At the optB88-vdW level, neutral antisite selenium on the tellurium sublattice (Se<sub>Te</sub>) (site 2 of 4) in Cd<sub>6</sub>ZnSe<sub>3</sub>Te<sub>4</sub> in P1, #1 (28-atom cell) shows a calculated maximum gap around the Fermi energy of 0.378 eV and a calculated highest occupied to lowest unoccupied eigenvalue gap of 0.378 eV.
At the r2SCAN+rVV10 level, a neutral rubidium vacancy defect (Vac<sub>Rb</sub>) (site 2 of 2) in Rb<sub>2</sub>KTlBr<sub>4</sub> in P2/m, #10 (32-atom cell, from the pure elements) shows a ΔE<sub>f</sub> of 4.76 eV.
According to r2SCAN+SOC, beryllium at the copper position (Be<sub>Cu</sub>) in PtCu<sub>3</sub> in Pm-3m, #221 (1 in 24) has a DOS near E<sub>F</sub> (about ±0.4 eV) of 0.386 states/eV per atom.
At the DFT-LDA level, mercuric sulfide in Pnma, #62 shows a directionally averaged hole effective mass (harmonic mean) of 0.734 m_e.
According to GGA-PBEsol, Ti<sub>6</sub>In<sub>2</sub>N in P4/mmm, #123 has a formation energy from the elements of -0.62 eV per atom.
At the GGA-PBEsol level, a neutral germanium vacancy defect (Vac<sub>Ge</sub>) in BaPd<sub>2</sub>Ge in P6<sub>3</sub>/mmc, #194 (32-atom cell) shows a DOS near E<sub>F</sub> (about ±0.4 eV) of 0.555 states/eV per atom.
At the r²SCAN level, iron at the hafnium position (Fe<sub>Hf</sub>) (6-fold site) in Hf<sub>3</sub>Si<sub>2</sub> in P4/mbm, #127 (1 in 18) shows a ΔE<sub>sub</sub> of 2.48 eV.
At the HISS level, tungsten at the niobium position (W<sub>Nb</sub>) in Sc<sub>2</sub>NbSi<sub>2</sub> in P4/mbm, #127 (1 in 6) shows a DOS near E<sub>F</sub> (about ±0.4 eV) of 0.448 states/eV per atom.
According to HISS, the (10-10) surface of Ti3TaNb2Ru6 in P-3m1 (7.6 Å film) has a work function φ of 3.52 eV.
At the TM level, AgTeF<sub>6</sub>(110) in Fm-3m, #225 (9.1 Å film) shows a DOS near E<sub>F</sub> (about ±0.2 eV) of 0.192 states/eV per atom.
At the PET-OMAD-S (machine-learned potential) level, a neutral vanadium vacancy defect (Va<sub>V</sub>) in TiV<sub>2</sub>Sb in P4<sub>2</sub>/mmc, #131 (32-atom cell, from the pure elements) shows a ΔE<sub>f</sub> of 1.87 eV.
At the r²SCAN level, Pd<sub>3</sub>PtSn<sub>8</sub> in Pm-3m, #221 shows a volume per atom of 22.8 Å³ per atom.
At the PET-OMAD-S (machine-learned potential) level, ordered Hg<sub>0.5</sub>Mg<sub>0.5</sub>Te in R3m, #160 shows a formation energy from the elements of -0.47 eV per atom.
According to SOGGA11, silver at the zinc position (Ag<sub>Zn</sub>) in Gd<sub>2</sub>ZnO<sub>4</sub> in C2/m, #12 (1 in 4) (remark: doubtful: it includes the strain energy of another functional's geometry) has a ΔE<sub>sub</sub> of 2.87 eV.
According to HLE17, a 2D sheet of TiS<sub>2</sub>I<sub>2</sub> in P-1, #2 (2 layers) has an IP of 7.30 eV.
At the GGA-PBEsol level, IrCo<sub>2</sub>Cu<sub>2</sub>Al<sub>5</sub>(010) in C2/m, #12 (4.0 Å film) shows a DOS near E<sub>F</sub> (about ±0.2 eV) of 0.581 states/eV per atom.
According to DFT-LDA, indium at the mercury position (In<sub>Hg</sub>) in ordered Hg<sub>0.25</sub>Zn<sub>0.75</sub>S in P-43m, #215 (1 in 4) (remark: doubtful: it includes the strain energy of another functional's geometry) has a ΔE<sub>sub</sub> of 0.35 eV.
According to r²SCAN, neutral antisite platinum on the silicon sublattice (Pt<sub>Si</sub>) in ScPt<sub>5</sub>Si in P4/mmm, #123 (28-atom cell) has a DOS near E<sub>F</sub> (about ±0.4 eV) of 0.483 states/eV per atom.
According to PBE0@PBE, Cd<sub>4</sub>SeTe<sub>2</sub>S in Pm, #6 has a calculated energy gap of 1.52 eV.
According to SOGGA, C substituting for S in rock-salt ScS in Fm-3m (1 in 16) has a DOS near E<sub>F</sub> (about ±0.4 eV) of 0.494 states/eV per atom.
According to HSE, the (010) surface of MnPt2Zn8 in Immm (10.5 Å film) (remark: not the ground state) has a DOS near E<sub>F</sub> (about ±0.2 eV) of 0.264 states/eV per atom and a maximum local spin moment of 4.367 μB.
According to r2SCAN+SOC, a neutral gallium vacancy defect (Vac<sub>Ga</sub>) (next to 2 Ga) in Sr<sub>3</sub>PdGa<sub>3</sub> in P-1, #2 (28-atom cell, from the pure elements) (remark: doubtful: it includes the strain energy of another functional's geometry) has a ΔE<sub>f</sub> of 1.13 eV.
At the GGA-PBEsol level, the (11-20) surface of TiMoC in R3m (6.0 Å film) shows a DOS near E<sub>F</sub> (about ±0.2 eV) of 0.938 states/eV per atom.
At the HSE level, CsYbI<sub>3</sub>(001) in Pnma, #62 (16.6 Å film) (remark: 4f levels left out) shows an electron affinity of 2.20 eV.
At the BEEF-vdW level, magnesium at the aluminum position (Mg<sub>Al</sub>) (site 3 of 3) in Ga<sub>5</sub>Al<sub>3</sub>N<sub>6</sub>P<sub>2</sub> in Cm, #8 (1 in 6) shows a DOS near E<sub>F</sub> (about ±0.4 eV) of 0.059 states/eV per atom.
According to PBEsol+DMFT, TiPdGe in F-43m has a highest long-lived on-site d-electron moment in the paramagnetic (PM) phase of 0.000 μB and a largest equal-time local magnetic moment of any d shell of 1.605 μB.
According to GGA-PBEsol, neutral antisite zinc on the magnesium sublattice (Zn<sub>Mg</sub>) (4-fold site) in Mg<sub>2</sub>Zn<sub>4</sub>S<sub>5</sub>Te in P3, #143 (36-atom cell, from the pure elements) has a ΔE<sub>f</sub> of 1.25 eV.
At the r²SCAN level, cadmium at the tantalum position (Cd<sub>Ta</sub>) in WC-type tantalum mononitride (1 in 18) shows a DOS near E<sub>F</sub> (about ±0.4 eV) of 0.179 states/eV per atom.
According to BEEF-vdW, MoWRh4 in P-1 (remark: doubtful: it includes the strain energy of another functional's geometry) has a formation energy from the elements of -0.22 eV per atom.
At the BEEF-vdW level, neutral antisite germanium on the copper sublattice (Ge<sub>Cu</sub>) in CaCoCuGe<sub>2</sub> in I-4m2, #119 (25-atom cell) (remark: doubtful) shows a total spin moment m<sub>s</sub> of the cell of 2.367 μB.
According to TM, Pd substituting for Ni in CaNiN in P42/mmc (12.5% Pd) has a DOS near E<sub>F</sub> (about ±0.4 eV) of 0.489 states/eV per atom.
According to MACE-MPA-0 (machine-learned potential), Ti<sub>5</sub>In<sub>4</sub> in I4/mmm, #139 has a formation energy from the elements of -0.05 eV per atom.